DFT results

Q: What does the RPA on a reaction (on r2SCAN's orbitals, with some energies from r2SCAN+U) give for FePO4 in C222_1 (reaction: cathode_Li) (remark: from its rivals)?
A: The RPA average voltage vs. Li down to 1.5 V is 2.81 V.

Task: estimate the r2SCAN meta-GGA result for Gd2RuO5 in P2_1/c (remark: the magnetic order is undecided).
Answer: largest atom-resolved magnetic moment 6.84 μ_B, μ_0M 0.24 T, magnitude of the spin polarization at the Fermi level 100 % and energy of the lowest non-ferromagnetic order relative to the ferromagnetic state -4 meV per magnetic atom